First-principles data

SrFeSbO5 in Pbam by r²SCAN (remark: without LO-TO splitting) → maximum zone-center phonon frequency (no LO-TO splitting) 701 cm-1
Cr2Ta2O11 in P21/m by r²SCAN+U with the gap of HSE06, with independent particles → imaginary part of the film's refractive index at 193 nm 1.24, optical constant n of the film at a wavelength of 193 nm 1.94